PdSn4 (Ccce) / r2SCAN meta-GGA / unscreened plasma energy of free electrons: 4.60 eV / least unscreened plasma energy over polarisations: 4.33 eV / lowest plasmon: 14.13 eV / plasmonic quality −ε1/ε2 at 633 nm: 0.42 / sunlight absorbed by an opaque piece: 28 % / daylight through a 10 nm film: 12 %
YIr3Zn2 (No. 191) / r2SCAN meta-GGA / interband ε2 (0.5 eV): 66 / interband ε2 (0.75 eV): 49 / interband ε2 (1 eV): 46 / interband ε2 (1.25 eV): 48 / interband ε2 (1.5 eV): 43 / interband ε2 (2 eV): 19
NaInTeSe (No. 9) / r2SCAN+rVV10 / mean Bader charge (Na): 0.86 e / mean Bader charge (In): 1.01 e / mean Bader charge (Te): -0.86 e / mean Bader charge (Se): -1.00 e
Pt9GaSn2 (No. 123) / r2SCAN meta-GGA / plasma frequency: 2.34 eV / rms Fermi velocity: 2.85 ×10⁵ m/s / resistivity times mean free path: 27.7 ×10⁻¹⁶ Ω m² / lowest plasma frequency: 2.12 eV / highest plasma frequency: 2.45 eV / resistivity times mean free path along best axis: 25.8 ×10⁻¹⁶ Ω m²
monoclinic strontium metaniobate / r2SCAN meta-GGA / elastic constant (C11): 160 GPa / elastic constant (C12): 82.7 GPa / elastic constant (C13): 80.0 GPa / elastic constant (C22): 197 GPa / elastic constant (C23): 97.4 GPa / elastic constant (C33): 210 GPa
C24H32CdN4O14S2 (P-1) / r2SCAN+rVV10 / mean Bader basin volume (N): 16.3 Å³ / mean Bader basin volume (H): 3.9 Å³ / mean Bader basin volume (Cd): 14.9 Å³ / mean Bader basin volume (C): 10.3 Å³ / mean Bader basin volume (O): 18.1 Å³ / mean Bader basin volume (S): 5.1 Å³
HfRhAu (No. 129) / r2SCAN meta-GGA / field gradient Vzz (Hf): 7.73 ×10²¹ V/m² / field gradient's asymmetry (Hf): 0.00 / quadrupole coupling size (Hf): 630 MHz / highest NQR line (Hf): 135 MHz / field gradient Vzz (Rh): -12.0 ×10²¹ V/m² / field gradient's asymmetry (Rh): 0.00
KMn(HSO4)(SO4)·2H2O (No. 1) / r2SCAN+U shifted to the HSE06 gap / refractive index at 589 nm (at 45° from c): 1.54 / refractive index at 589 nm (at 41° from a): 1.56 / refractive index at 589 nm (at 42° from b): 1.57
Na3PuV2Se6 (C2/m) / r2SCAN meta-GGA / formation energy: -1.36 eV/atom
antiperovskite Ho3InN / r2SCAN meta-GGA / wavelength (dip in reflectance): 460 nm / reflectance (dip in reflectance): 47 %
K2NaScO3 (No. 67) / HSE06 hybrid DFT / calculated least direct gap: 4.34 eV / calculated band gap with spin-orbit coupling: 4.25 eV
KBaAsS4 (No. 11) / r2SCAN+rVV10 / distance to the next valence band: 0.14 eV